Calculated properties

- orthorhombic SbGaAlAs3 (C2221): MACE-MPA-0 (machine-learned potential) (remark: doubtful: it relaxed to a cell whose proportions differ from the given one's by over 8%; without LO-TO splitting) top zone-centre optical mode 319 cm-1
- triclinic CdHgC4N4Se3S (P1): DFT-r2SCAN (remark: without LO-TO splitting) top zone-centre optical mode 2199 cm-1
- monoclinic Cu2HgGeSSe3 (Cm): PET-MAD-S 1.6 (machine-learned potential) (remark: without LO-TO splitting) top zone-centre optical mode 316 cm-1
- orthorhombic GeSi2 (Imma): DFT-r2SCAN (remark: without LO-TO splitting) top zone-centre optical mode 504 cm-1
- rhombohedral V2Nb5 (R-3m): DFT-PBEsol (remark: without LO-TO splitting) top zone-centre optical mode 225 cm-1
- BaCd2Pb3S6 (C2/m): DFT-PBEsol (remark: without LO-TO splitting) top zone-centre optical mode 267 cm-1
- tetragonal TiPt5P (P4/mmm), [110]–[001] shear strain: +1.5%: DFT-HSE06 (remark: without LO-TO splitting) top zone-centre optical mode 355 cm-1
- monoclinic Li5CuO4 (C2/m), -0.5% (100) biaxial strain: DFT-PBEsol (remark: without LO-TO splitting) top zone-centre optical mode 641 cm-1
- tetragonal Cd4SSeTe2 (P-42m), [001]–[100] shear strain: +6.75%: Stillinger-Weber (force field) (remark: without LO-TO splitting) top zone-centre optical mode 339 cm-1
- orthorhombic KCuTe (Cmcm): DFT (LDA) (remark: without LO-TO splitting) top zone-centre optical mode 298 cm-1
- cubic HgNi (Pm-3m): DFT-HSE06 (remark: without LO-TO splitting) top zone-centre optical mode 178 cm-1
- tetragonal ordered CdS0.2Se0.8 (I-4): Stillinger-Weber (force field) (remark: without LO-TO splitting) top zone-centre optical mode 346 cm-1
- Y3Zn2CdIn6 (C2/m), +1% uniaxial strain along [010]: PET-OMAD-S (machine-learned potential) (remark: without LO-TO splitting) top zone-centre optical mode 196 cm-1
- SrRhGe2Si (I4mm): DFT-PBEsol (remark: without LO-TO splitting) top zone-centre optical mode 335 cm-1
- rhombohedral rubidium iodate (R3m): PET-OMAD-S (machine-learned potential) (remark: without LO-TO splitting) top zone-centre optical mode 657 cm-1
- TiLi (P4/nmm): DFT-PBEsol (remark: without LO-TO splitting) top zone-centre optical mode 332 cm-1